DFT results

## H2 on ethylbenzene-modified Mo(110) (1.1 ethylbenzene molecules nm⁻²), 1.75 nm² cell, PhEt: ethylbenzene
rev-vdW-DF2 results
remark: it may split as it lands
net Bader charge on the adsorbate: -0.17 e
work function change on adsorption: -0.08 eV
highest harmonic wavenumber of the adsorbate: 2595 cm-1

## reaction cyclo[CH2CHCHCHCHCH]* → C6H6* + H* on Si-terminated Mo3Si(110)
rev-vdW-DF2 results
remark: not checked against measurements
reaction energy (each species adsorbed separately): 0.40 eV

## Σ7 (0001) twist grain boundary in hcp Re
PBEsol + SOC + Landauer transport results
remark: the same calculation in r2SCAN missed its lab check
specific resistance: 1.06 fΩ m²
mean electron reflection probability: 52.9 %
Landauer conductance per area: 0.4978 ×10¹⁵ S/m²

## anatase polymorph of TiO2 with 1 O-site vacancy and substitution of 2 Ti by Dy per 8 formula units, lowest-energy configuration found, zero stress, space group P1
HSE06 on r2SCAN+rVV10 geometries results
remark: not checked against measurements; the anatase cell is probably only metastable; the anatase cell is partly reconstructed; 4f levels left out
calculated band gap: 4.47 eV

## gaseous GaCl3(NH3), name: amminetrichlorogallium
ωB97M-V//ωB97X-D3(BJ) results
remark: not checked against measurements
vertical ionization energy: 11.08 eV
adiabatic ionization energy: 10.25 eV
vertical electron affinity: 0.04 eV
adiabatic electron affinity (the anion is in loosely held pieces): 0.89 eV
anion vertical detachment energy (the anion is in loosely held pieces): 3.49 eV

## Ge(110) surface with each topmost Ge atom bonded to one H atom, etch step (*Ge)(*GeH)GeF2 + HCl(g) → (*Ge)GeClF2 + *GeH2 (HCl breaking the Ge-Ge chain bond; once the site has reacted with 1 HF), supercell cross-section 1.36 nm²
transition-state theory on rev-vdW-DF2//r2SCAN+rVV10 results
remark: r2SCAN+rVV10 missed its lab check on barriers
log10 of the rate of crossing the barrier in s⁻¹ (from the gas at 1 Torr, per free site, 25 °C): -15.9
log10 of the rate of crossing the barrier in s⁻¹ (from the gas at 1 Torr, per free site, 250 °C): -7.9
log10 of the rate of crossing the barrier in s⁻¹ (from the gas at 1 Torr, per free site, 600 °C): -3.5
log10 of the rate constant of crossing the barrier in s⁻¹ (from the adsorbed state, 25 °C): -10.3
log10 of the rate constant of crossing the barrier in s⁻¹ (from the adsorbed state, 250 °C): -0.7
log10 of the rate constant of crossing the barrier in s⁻¹ (from the adsorbed state, 600 °C): 4.5

## pair of neutral Fe and As atoms in vacuum, lowest-energy electronic state found
scalar-relativistic r2SCAN results
highest occupied orbital energy (2 Å apart): -5.04 eV

## cluster of 5 Au atoms on Si(111) with each top Si atom bonded to one CH3, without surface reaction
DFT (PBEsol) results
remark: the same calculation in r2SCAN+rVV10 missed its lab check; a larger cell may hold a lower, longer shape
energy of the heaped or upright form less the flat-lying form: 0.05 eV

## Al in place of Hf paired with a vacancy of O at the 180° domain wall on (010) in polar orthorhombic (Pca21) HfO2, with the tetragonal pattern kept and the polar layers in register, charge +1, defect at (0, 0, 0) and (-0.25, -0.25, 0.25) of the non-polar parent's cell, 3-fold O site, one defect per 53 Å² of wall, wall moving with oxygen staying in its cation tetrahedron
r2SCAN on r2SCAN+rVV10 geometries results
remark: not checked against measurements
barrier for the same area of wall without the defect: 0.282 eV

## a parallel bilayer of InSe in AbbA AbbA stacking, at -1% biaxial strain, sites lettered from the bottom, anions in capitals
rev-vdW-DF2 results
remark: not checked against measurements; sensitive to the choice of valence shells
energy relative to AbbA BccB stacking: 84.89 meV per unit cell
interlayer spacing between the facing atomic planes: 3.774 Å

## amorphous In-Ga-Zn-O (In:Ga:Zn = 4:2:3), O atom (bonded to 1 In, 1 Ga and 1 Zn; 2.83 Å from the defect) at interstitial H (charge -1; as H on metal; nearest metals In at 1.8 Å, Ga at 2.3 Å, Ga at 2.7 Å, Zn at 2.8 Å and Zn at 3.0 Å)
r2SCAN meta-GGA results
remark: not checked against measurements; a learned potential made the glass; usually not the lowest form at this charge; without the cell's charged background, about 0.2 eV higher per unit of positive charge; with the core hole its sign may differ
initial-state O 1s binding-energy shift (relative to its element's mean in the defect-free film): 0.05 eV
initial-state O 1s binding-energy shift (relative to the same atom without the defect): 0.09 eV

## monoclinic HfO2, Os replacing Hf (Os(Hf)), μ_tot(q = +2) = 2 μB, μ_tot(q = +1) = 3 μB
HISS results
remark: a lower electronic state was found; the carrier changes its orbital on the way; such barriers missed their lab check, and real ones can be far lower
Marcus capture barrier (electron capture at charge +2): 1.63 eV

## reaction Ni(acac)2* → Ni(CH3C(O)CC(CH3)O)(acac)* + H* on Al/Ni-terminated NiAl(110) precovered with 2.4 CH3 per nm², 1.64 nm² cell, acac: acetylacetonate
harmonic transition-state theory on rev-vdW-DF2 results
remark: this method missed its lab check on clean surfaces' barriers; any barrier to entering the layer is left out; may be too fast, as any rise to the separated fragments isn't counted
log10 of the reaction probability per collision from the gas (300 °C, if the layer doesn't block it): -6.2

## wurtzite GaN with La on 16.7% of the cation sites, (0001) film at 0% biaxial strain, one quasi-random Ga40La8N48 cell, lowest unconstrained path found for polarization reversal in 48 formula units
HSE06 on r2SCAN+rVV10 geometries results
calculated band gap (at the transition state): 2.58 eV

## H-covered 4H-SiC(0001) surface with steps one bilayer high, reaction NH3(g) + H* → NH2* + H2(g) (exchange with a surface group; the two bonds swap partners) at a surface C atom at a step's edge, periodic surface cell, 2.62 nm²
HSE06-D3(BJ)//r2SCAN+rVV10 results
remark: not checked against measurements
reaction energy (from the separated reactants to the separated products): 1.48 eV

## an In vacancy with added 2 H near the interface of amorphous HfO2 on amorphous In3GaZn2O8, 3.2 Å into the amorphous In3GaZn2O8 from interface 1
r2SCAN meta-GGA results
remark: one site in one model; includes a wider rearrangement of the stack; not checked against measurements
binding energy (positive if bound) relative to 2 separate atoms of interstitial H 6.3 Å into the amorphous In3GaZn2O8 (Fermi level at the VBM of amorphous In3GaZn2O8): 0.35 eV

## gas-phase ion-pair formation e⁻ + GeH2(iPr) → GeH2⁻ + iPr⁺ + e⁻
CCSD(T)//ωB97X-D3(BJ) results
remark: not checked against measurements
thermochemical threshold energy at 0 K: 8.26 eV

## a-InGaZnO4 (low density, 4.75 g/cc), In atom (with a share of the trapped electrons; neighbours O at 2.14, 2.17, 2.19 and 2.54 Å; nearest metal Ga at 2.62 Å; 1.91 Å from the defect) at an O vacancy (charge 0; the missing O was bonded to 2 In and 1 Ga; nearest metals Ga at 1.9 Å, In at 1.9 Å, In at 2.4 Å, Zn at 3.3 Å and Zn at 3.4 Å)
HSE06 ΔSCF on r2SCAN geometries results
remark: not checked against measurements; a learned potential made the glass; the structure isn't a minimum in HSE06
core-level In 3d binding-energy shift (relative to its element's mean in the defect-free film): 0.12 eV

## clean Cu(111), surface Cu atom (bonded to 9 Cu, and to I of the adsorbate; level with the adsorbate-free surface's top heavy atom; one of 6 alike) beside intact adsorbed ZrI4, 1.14 nm⁻² coverage
r2SCAN ΔSCF on r2SCAN+rVV10 geometries results
remark: its lab check passed, but had no case like this
core-level Cu 2p3/2 binding energy (from the Fermi level, calibrated to one measured line): 932.70 eV
core-level Cu 2p3/2 binding-energy shift (relative to the substrate's own line): -0.10 eV
initial-state part of the Cu 2p3/2 shift (relative to the substrate's own line): -0.25 eV
final-state (screening) part of the Cu 2p3/2 shift (relative to the substrate's own line): 0.15 eV

## t-phase ZrO2 (P42/nmc) with 12.5% Y (cation-site basis) and 3.12% compensating O vacancies (O-site basis), zero stress, one Zr28Y4O62 special quasirandom structure (SQS)
HSE06 hybrid DFT results
remark: the same calculation in r2SCAN+rVV10 missed its lab check
mean static permittivity (at fixed strain): 33.8
lowest principal static permittivity (at fixed strain): 30.4
middle principal static permittivity (at fixed strain): 33.8
highest principal static permittivity (at fixed strain): 37.4

## Ti-doped polar orthorhombic HfO2 (Pca2₁) with Ti on 6.25% of cation sites, film orientation (111), -3% biaxial strain, Hf30Ti2O64 simulation cell, one quasi-random structure
DFT (PBEsol) results
remark: not checked against measurements
lattice constant a: 5.148 Å
lattice constant b: 4.946 Å
lattice constant c: 4.978 Å

## (011) twin boundary of C54 TiSi2 with an interstitial H atom, boundary solute density of one atom per 1.13 nm², a, b and c assigned from shortest to longest axis
r2SCAN meta-GGA results
remark: not checked against measurements
segregation energy from an interstitial site in bulk TiSi2 (negative if bound) (most stable site): -0.45 eV

## amorphous Si3N4 with 4.3 F and 4.3 NH per nm², band of the Si-F stretch of F bonded to Si (mixed with the Si-N stretch of NH bonded to two Si; motion of the slab's own bonds; the higher in wavenumber of 2 such; 2 modes per cell), 1.2 nm² cell
DFT (PBEsol) results
remark: not checked against measurements; one small patch, and a learned potential made the glass
infrared intensity (per cell, field normal to the surface): 120 km/mol

## [In(C3H2O4)(OH)(H2O)3]⁰(aq), octahedral, singlet, ligand bound by 2 carboxyl O; ligand, in any protonation state: malonate
ωB97M-V/SMD//B3LYP-D4 with no outer waters results
HOMO energy: -9.970 eV
LUMO energy (may be a diffuse state): 0.219 eV
continuum solvation energy: -296.5 kJ/mol
dipole moment: 21.45 D

## α-quartz SiO2 (P3221), Ge on Si's site, net spin 0 μB at charge 0 and 1 μB at charge -1
DD-r2SCAN results
remark: the same atoms are lower as another defect
mass-weighted displacement ΔQ between the charge states (0/-1): 5.76 amu^½ Å
largest displacement of an atom between the charge states (0/-1): 0.77 Å

## O solute at the Σ13 (31-40)/[0001] symmetrical tilt grain boundary of hcp Ru, solute coverage of one atom per 0.83 nm²
RPBE results
remark: only its sign in r2SCAN was checked against measurements; the host has moments that may be an artifact
Rice-Wang change in the work of separation per solute atom (negative if embrittling) (solute at its most stable site on either fracture surface): -2.40 eV

## amorphous SiC:H with a hydrogen content of 42 at.% (simulation cell Si40C44H60), one Kr atom, most stable site in a single supercell, center 1.64 Å from the nearest unperturbed host atom, shortest guest–host distance d(Kr–H) = 2.37 Å
r2SCAN on r2SCAN+rVV10 geometries results
remark: not checked against measurements; the glass is a bond-switching model
solution energy (from the free gas, negative if bound): 0.96 eV

## gaseous MoCl3I, name: trichloroiodomolybdenum
PBE0-D3(BJ)//ωB97X-D3(BJ) results
remark: not checked against measurements; probably a little low, as the bonds to iodine come out too short
vertical electron affinity: 2.06 eV
anion vertical detachment energy: 3.39 eV

## HCl adsorbed on GaN(10-10), with one NH2 on each top Ga and one H on each top N, coverage 1.01 per nm², intact
r2SCAN+rVV10 results
remark: at best metastable, as a reacted form is lower in r2SCAN+rVV10
net Bader charge on the adsorbate: -0.01 e
vacuum level shift on adsorption: -0.19 eV

## amorphous oxide of In and Zn in the atomic ratio 2:1, Zn atom (bonded to 5 O at 1.93 to 2.30 Å), quenched, defect-free, sample ID 1
LAK on r2SCAN geometries results
remark: such values missed their lab check; a learned potential made the glass
quadrupole coupling C_Q of ⁶⁷Zn: 24.2 MHz

## elementary step Si3H8* + * → SiH3SiHSiH3* + H* on TaSi2(10-12) with Si termination
harmonic transition-state theory on RPBE//rev-vdW-DF2 results
remark: the barrier may be too low, as DFT didn't follow the whole path; it probably has a faster way to split
log10 of the forward rate constant in s⁻¹ (200 °C): 10.9
log10 of the forward rate constant in s⁻¹ (300 °C): 11.4
log10 of the forward rate constant in s⁻¹ (400 °C): 11.8
log10 of the reaction probability per collision from the gas (300 °C): -6.3

## gas-phase ligand exchange Si(CH3)3(N(CH3)2) + AlH3 → SiH(CH3)3 + AlH2(N(CH3)2)
transition-state theory with Eckart tunneling on PW6B95-D3(BJ)//ωB97X-D3(BJ) results
remark: not checked against measurements; overstated, as the saddle lies below the reactants
log10 of the rate constant in cm³ molecule⁻¹ s⁻¹ (100 °C, high-pressure limit): -12.4
log10 of the rate constant in cm³ molecule⁻¹ s⁻¹ (200 °C, high-pressure limit): -12.9
log10 of the rate constant in cm³ molecule⁻¹ s⁻¹ (300 °C, high-pressure limit): -13.2
log10 of the rate constant in cm³ molecule⁻¹ s⁻¹ (400 °C, high-pressure limit): -13.4